Boltzmann equation in the hybrid HSE06, with Ga's mass set to 27 predicts that orthorhombic GaTeY₂ (Cmcm, #63) (temperature: 300, mass of: Ga, mass: 27.0) has an average fractional linewidth Γ/ω at T = 300 K from the HSE06 phonon BTE with a fictitious mass for one atomic species of 0.93 %, a wave-like tunneling fraction of κL at 300 K from the HSE06 Boltzmann transport equation with one element's atomic mass altered of 1.65 %, a relative contribution of four-phonon processes to the scattering of heat-carrying modes at 300 K, from the HSE06 Boltzmann transport equation with the atomic mass of one element modified of 8.4 % and a 50% heat accumulation mean free path Λ50 at 300 K from the Boltzmann transport equation (HSE06, mass substitution on one element) of 30.5 nm.
Boltzmann equation in the hybrid HSE06, with Mg's mass set to 175 predicts that rhombohedral MgNi₄O₈ (R3̄m, #166) (temperature: 300, mass of: Mg, mass: 175.0) has an average fractional linewidth Γ/ω at T = 300 K from the HSE06 phonon BTE with a fictitious mass for one atomic species of 0.80 %, a wave-like tunneling fraction of κL at 300 K from the HSE06 Boltzmann transport equation with one element's atomic mass altered of 2.14 %, a relative contribution of four-phonon processes to the scattering of heat-carrying modes at 300 K, from the HSE06 Boltzmann transport equation with the atomic mass of one element modified of 4.6 % and a 50% heat accumulation mean free path Λ50 at 300 K from the Boltzmann transport equation (HSE06, mass substitution on one element) of 35.1 nm.
Boltzmann equation in the hybrid HSE06, with La's mass set to 300 gives La2SnSe (I41/amd) (temperature: 300, mass of: La, mass: 300.0) an average fractional linewidth Γ/ω at T = 300 K from the HSE06 phonon BTE with a fictitious mass for one atomic species of 1.08 %, a wave-like tunneling fraction of κL at 300 K from the HSE06 Boltzmann transport equation with one element's atomic mass altered of 2.00 %, a relative contribution of four-phonon processes to the scattering of heat-carrying modes at 300 K, from the HSE06 Boltzmann transport equation with the atomic mass of one element modified of 7.6 % and a 50% heat accumulation mean free path Λ50 at 300 K from the Boltzmann transport equation (HSE06, mass substitution on one element) of 57.1 nm.
Boltzmann equation in the hybrid HSE06, with N's mass set to 56 gives Hf2GaN (P63/mmc) (temperature: 300, mass of: N, mass: 56.0) an average fractional linewidth Γ/ω at T = 300 K from the HSE06 phonon BTE with a fictitious mass for one atomic species of 0.69 %, a wave-like tunneling fraction of κL at 300 K from the HSE06 Boltzmann transport equation with one element's atomic mass altered of 0.71 %, a relative contribution of four-phonon processes to the scattering of heat-carrying modes at 300 K, from the HSE06 Boltzmann transport equation with the atomic mass of one element modified of 5.5 % and a 50% heat accumulation mean free path Λ50 at 300 K from the Boltzmann transport equation (HSE06, mass substitution on one element) of 38.4 nm.
Boltzmann equation in the hybrid HSE06, with V's mass set to 27 predicts that rhombohedral AlO₃V (R3̄, #148) (temperature: 300, mass of: V, mass: 27.0) has an average fractional linewidth Γ/ω at T = 300 K from the HSE06 phonon BTE with a fictitious mass for one atomic species of 0.84 %, a wave-like tunneling fraction of κL at 300 K from the HSE06 Boltzmann transport equation with one element's atomic mass altered of 2.18 %, a relative contribution of four-phonon processes to the scattering of heat-carrying modes at 300 K, from the HSE06 Boltzmann transport equation with the atomic mass of one element modified of 3.4 % and a 50% heat accumulation mean free path Λ50 at 300 K from the Boltzmann transport equation (HSE06, mass substitution on one element) of 38.1 nm.
Boltzmann equation in the hybrid HSE06, with Ni's mass set to 24.3 gives cubic Mg₃NiO₄ (Pm3̄m, #221) (temperature: 300, mass of: Ni, mass: 24.3) an average fractional linewidth Γ/ω at T = 300 K from the HSE06 phonon BTE with a fictitious mass for one atomic species of 0.69 %, a wave-like tunneling fraction of κL at 300 K from the HSE06 Boltzmann transport equation with one element's atomic mass altered of 1.74 %, a relative contribution of four-phonon processes to the scattering of heat-carrying modes at 300 K, from the HSE06 Boltzmann transport equation with the atomic mass of one element modified of 8.7 % and a 50% heat accumulation mean free path Λ50 at 300 K from the Boltzmann transport equation (HSE06, mass substitution on one element) of 72.8 nm.
Boltzmann equation in the hybrid HSE06, with Sn's mass set to 63.5 gives CrSnAsO6 (P42nm) (temperature: 300, mass of: Sn, mass: 63.5) an average fractional linewidth Γ/ω at T = 300 K from the HSE06 phonon BTE with a fictitious mass for one atomic species of 0.70 %, a wave-like tunneling fraction of κL at 300 K from the HSE06 Boltzmann transport equation with one element's atomic mass altered of 1.22 %, a relative contribution of four-phonon processes to the scattering of heat-carrying modes at 300 K, from the HSE06 Boltzmann transport equation with the atomic mass of one element modified of 2.4 % and a 50% heat accumulation mean free path Λ50 at 300 K from the Boltzmann transport equation (HSE06, mass substitution on one element) of 103.1 nm.
Boltzmann equation in the hybrid HSE06, with V's mass set to 200 predicts that monoclinic FO₄PV (C2/c, #15) (temperature: 300, mass of: V, mass: 200.0) has an average fractional linewidth Γ/ω at T = 300 K from the HSE06 phonon BTE with a fictitious mass for one atomic species of 1.62 %, a wave-like tunneling fraction of κL at 300 K from the HSE06 Boltzmann transport equation with one element's atomic mass altered of 3.61 %, a relative contribution of four-phonon processes to the scattering of heat-carrying modes at 300 K, from the HSE06 Boltzmann transport equation with the atomic mass of one element modified of 7.7 % and a 50% heat accumulation mean free path Λ50 at 300 K from the Boltzmann transport equation (HSE06, mass substitution on one element) of 38.4 nm.
Boltzmann equation in the hybrid HSE06, with Na's mass set to 1 predicts that monoclinic Na₂Te₃Zr (C2/m, #12) (temperature: 300, mass of: Na, mass: 1.0) has an average fractional linewidth Γ/ω at T = 300 K from the HSE06 phonon BTE with a fictitious mass for one atomic species of 12.81 %.
Boltzmann equation in the hybrid HSE06, with Ba's mass set to 87.6 predicts that monoclinic BaCu₂O₁₀PtSr₂Y₂ (Cm, #8) (temperature: 300, mass of: Ba, mass: 87.6) has an average fractional linewidth Γ/ω at T = 300 K from the HSE06 phonon BTE with a fictitious mass for one atomic species of 4.05 %, a wave-like tunneling fraction of κL at 300 K from the HSE06 Boltzmann transport equation with one element's atomic mass altered of 25.06 %, a relative contribution of four-phonon processes to the scattering of heat-carrying modes at 300 K, from the HSE06 Boltzmann transport equation with the atomic mass of one element modified of 13.2 % and a 50% heat accumulation mean free path Λ50 at 300 K from the Boltzmann transport equation (HSE06, mass substitution on one element) of 10.0 nm.
Boltzmann equation in the hybrid HSE06, with Te's mass set to 28.1 predicts that Sc2SiTe (I41/amd) (temperature: 300, mass of: Te, mass: 28.1) has an average fractional linewidth Γ/ω at T = 300 K from the HSE06 phonon BTE with a fictitious mass for one atomic species of 1.04 %, a wave-like tunneling fraction of κL at 300 K from the HSE06 Boltzmann transport equation with one element's atomic mass altered of 1.96 %, a relative contribution of four-phonon processes to the scattering of heat-carrying modes at 300 K, from the HSE06 Boltzmann transport equation with the atomic mass of one element modified of 10.9 % and a 50% heat accumulation mean free path Λ50 at 300 K from the Boltzmann transport equation (HSE06, mass substitution on one element) of 26.6 nm.
Boltzmann equation in the hybrid HSE06, with Ge's mass set to 28.1 predicts that cubic GeNi₂O₄ (Fd3̄m, #227) (temperature: 300, mass of: Ge, mass: 28.1) has an average fractional linewidth Γ/ω at T = 300 K from the HSE06 phonon BTE with a fictitious mass for one atomic species of 1.00 %, a wave-like tunneling fraction of κL at 300 K from the HSE06 Boltzmann transport equation with one element's atomic mass altered of 2.00 %, a relative contribution of four-phonon processes to the scattering of heat-carrying modes at 300 K, from the HSE06 Boltzmann transport equation with the atomic mass of one element modified of 3.0 % and a 50% heat accumulation mean free path Λ50 at 300 K from the Boltzmann transport equation (HSE06, mass substitution on one element) of 166.7 nm.
Boltzmann equation in the hybrid HSE06, with Mg's mass set to 63.5 gives triclinic Cu₂MgO₈P₂ (P1, #1) (temperature: 300, mass of: Mg, mass: 63.5) an average fractional linewidth Γ/ω at T = 300 K from the HSE06 phonon BTE with a fictitious mass for one atomic species of 1.75 %, a wave-like tunneling fraction of κL at 300 K from the HSE06 Boltzmann transport equation with one element's atomic mass altered of 3.94 %, a relative contribution of four-phonon processes to the scattering of heat-carrying modes at 300 K, from the HSE06 Boltzmann transport equation with the atomic mass of one element modified of 9.4 % and a 50% heat accumulation mean free path Λ50 at 300 K from the Boltzmann transport equation (HSE06, mass substitution on one element) of 49.5 nm.
Boltzmann equation in the hybrid HSE06, with Ga's mass set to 38 gives Sc2GaP (Cmcm) (temperature: 300, mass of: Ga, mass: 38.0) an average fractional linewidth Γ/ω at T = 300 K from the HSE06 phonon BTE with a fictitious mass for one atomic species of 0.70 %, a wave-like tunneling fraction of κL at 300 K from the HSE06 Boltzmann transport equation with one element's atomic mass altered of 2.00 %, a relative contribution of four-phonon processes to the scattering of heat-carrying modes at 300 K, from the HSE06 Boltzmann transport equation with the atomic mass of one element modified of 9.0 % and a 50% heat accumulation mean free path Λ50 at 300 K from the Boltzmann transport equation (HSE06, mass substitution on one element) of 22.8 nm.